Computed values

At the HSE06 level, Sc₂ZnAl (space group P4/mmm, no. 123) (+2% biaxial strain in the (110) plane) shows a lowest zone-center optical phonon frequency (negative if imaginary) of 147.7 cm^-1.

According to r²SCAN, YAl2Ga2N5 (space group R3m) (on the lattice of ScAl2Ga2N5) has a lowest zone-center optical phonon frequency (negative if imaginary) of -30.93 cm^-1, an average ε∞ of 5.514, a long-wavelength index of refraction (isotropic average) of 2.348 and a double refraction (ne − no) of -0.146.

At the SevenNet-0 (machine-learned potential) level, Sc₉Hf₂Zr (space group Immm, no. 71) (-2.25% uniaxial strain along [010]) shows a lowest zone-center optical phonon frequency (negative if imaginary) of 46.77 cm^-1.

According to SOGGA, InCu (space group P6₃/mmc, no. 194) (at 20 GPa) has a lowest zone-center optical phonon frequency (negative if imaginary) of 147.0 cm^-1.

At the PBEsol level, ScAl₂N₃ (space group I4̄m2, no. 119) (at 10 GPa) shows a lowest zone-center optical phonon frequency (negative if imaginary) of 200.7 cm^-1, a lattice thermal conductivity (κxx + κyy + κzz)/3 at room temperature of 90.72 W/mK, a lattice thermal conductivity κ⊥ (normal to c) at room temperature of 115.4 W/mK and a direction-averaged lattice contribution to the thermal conductivity at room temperature with every element isotopically pure of 90.79 W/mK.

At the PBEsol level, GeSi6C (space group P3m1) (+1.5% biaxial strain in the (0001) plane, other dimensions held) shows a lowest zone-center optical phonon frequency (negative if imaginary) of 64.62 cm^-1.

According to PBEsol, ordered Cd₀.₂₅Zn₀.₇₅S₀.₇₅Se₀.₂₅ (space group R3m, no. 160) (on the lattice of MgZn3S3Se) has a lowest zone-center optical phonon frequency (negative if imaginary) of 38.97 cm^-1.

According to MACE-MPA-0 (machine-learned potential), LaAu₂Zn₂ (space group I4/mmm, no. 139) has a lowest zone-center optical phonon frequency (negative if imaginary) of 49.89 cm^-1.

At the HSE06 level, Sc2PBi (space group P63/mmc) (at 1.5 GPa) shows a lowest zone-center optical phonon frequency (negative if imaginary) of 61.55 cm^-1.

At the PET-OMAD-S+D3(BJ) (machine-learned potential) level, CuF3 (space group R-3c) (+2.4% biaxial strain in the (10-10) plane) shows a lowest zone-center optical phonon frequency (negative if imaginary) of 104.2 cm^-1.

According to PBEsol, Sc₃Pb (space group Pm3̄m, no. 221) has a lowest zone-center optical phonon frequency (negative if imaginary) of 127.3 cm^-1.

According to r²SCAN, MgHfIrTl (space group F4̄3m, no. 216) (on the lattice of MgHfIrAl) has a lowest zone-center optical phonon frequency (negative if imaginary) of 149.5 cm^-1, an average ε∞ of 17.48, a long-wavelength index of refraction (isotropic average) of 4.181 and a double refraction (ne − no) of 0.000.